First-principles data

Boltzmann equation in r²SCAN gives NaCoGeO4 (P21/m) (temperature: 300) a BTE-calculated mean phonon thermal conductivity κ_ph at 300 K using the r²SCAN functional of 14.38 W/(m·K), a smallest principal value of the lattice thermal conductivity tensor at 300 K calculated with the r²SCAN functional of 3.21 W/(m·K), a κ_ph anisotropy (most conductive over least conductive direction) at T = 300 K in r2SCAN of 6.3, a mean relative phonon linewidth at 300 K (r2SCAN) of 1.1 % and a wave-like tunneling fraction of the lattice thermal conductivity at 300 K from the Boltzmann transport equation with r2SCAN of 2.52 %.
HSE06 hybrid DFT predicts that Ag₃NSeO₃ (No. 161) has a calculated VBM–CBM gap of 2.04 eV.
r2SCAN meta-GGA predicts that La₂MgHfO₆ (No. 14) has a volume per atom of 13.2 Å3/atom.
r²SCAN+U gives bismuth nickelate (No. 2) (temperature: 300) (remark: without scattering by spins) a maximum directional κ_L at 300 K from the r2SCAN+U phonon Boltzmann transport equation of 3.87 W/(m·K), a directionally averaged isotopically pure lattice thermal conductivity κ_lat at 300 K from the Boltzmann transport equation with r²SCAN+U of 3.21 W/(m·K), a lattice thermal conductivity along the a axis at 300 K from the Boltzmann transport equation with r2SCAN+U of 3.53 W/(m·K), a b-axis κ_L at 300 K from the phonon BTE with r2SCAN+U of 2.96 W/(m·K) and a phonon thermal conductivity in the c direction at 300 K from the BTE with r2SCAN+U force constants of 3.10 W/(m·K).
strained cells' stresses (r²SCAN) gives LiTiCoSi (F-43m) (temperature: 900, bands: hse06, carriers: holes, doping: 19) a longitudinal elastic modulus (AMSET input) of 317 GPa.
HSE06, with r²SCAN's spin-orbit correction gives CaScGaO₄ (No. 62) (wavelength: 193, thickness: 2000, diameter: 80, bias: 5, gap: HSE06, bands: semilocal) a calculated band gap energy E_g of the photodiode material of 5.43 eV.
r²SCAN+rVV10 predicts that BaHg₂ZnTe₄ (No. 121) has a formation energy per atom of -0.67 eV per atom.
r2SCAN meta-GGA predicts that filled skutterudite BaRu₄P₁₂ has a modulus of rigidity of 105 GPa and a Young's modulus E of 259 GPa.
GGA-PBEsol gives Sc₃BiN (No. 221) a volume per atom of 17.6 Å3/atom.
r²SCAN+U predicts that La₂CuScO₆ (No. 14) has a bulk modulus of 160 GPa.
HSE06 hybrid DFT gives KInSnP2 (R3m) a calculated VBM–CBM gap of 1.23 eV.
r2SCAN meta-GGA gives Sc₃ON (No. 70) a magnetization M of 0.00 Bohr magnetons per atom.